rev-vdW-DF2 gives the reaction MoH(Cp)* → MoH* + (Cp)* on Mo/N-terminated β-Mo2N(001) (remark: this method missed its lab check; only an estimate, as no saddle converged) an activation barrier from the adsorbed reactant of 1.53 eV.
ωB97M-V//r2SCAN+rVV10 predicts that the reaction O-H* + Hf(NMe2)4 → O-Hf(NMe2)3* + HNMe2 (Hf(NMe2)4 = tetrakis(dimethylamido)hafnium) at a full inhibitor layer of butylphosphonic acid (bound by BuPO3H2 + OH* → PC4H10O3* + H2O; 4.5 per nm²), less one molecule per cell, on monoclinic ZrO2(-111), hydroxylated (4.5 bridging OH per nm²) (supercell area of 1.33 nm²) (remark: not checked against measurements; a higher saddle may lie on the way; an unconfirmed saddle; the reference layer relaxed to a lower form) has a transition-state energy (relative to the separated reactants) of 0.72 eV, an activation barrier (from the adsorbed state) of 1.64 eV and a shift of the transition-state energy by the inhibitor (inhibited less uninhibited surface, each at its best site) of 3.36 eV.
r²SCAN predicts that a peroxide-type STH defect (q = +2) in a-InGaZnO (In/Ga/Zn = 3/2/1) (charge +2, as a peroxide ion, with O bonded to Zn at 2.10 Å, In at 2.18 Å, and O bonded to Zn at 2.06 Å, In at 2.17 Å, In at 2.29 Å) (remark: a learned potential made the glass; the holes would rather be in the valence band) has a O-O bond length of 1.481 Å, a highest harmonic wavenumber of the defect's atoms, with the host held of 852 cm-1 and a mean Bader charge of that O of -0.70 e.
PBEsol ΔSCF on r2SCAN+rVV10 geometries predicts that a C atom (bonded to 2 O, and to 3 Ru of the surface) of intact adsorbed CO2 on pristine Ru(0001) (θ = 0.99 nm⁻²) has a core-level C 1s binding energy (from the Fermi level, calibrated to one measured line) of 286.29 eV.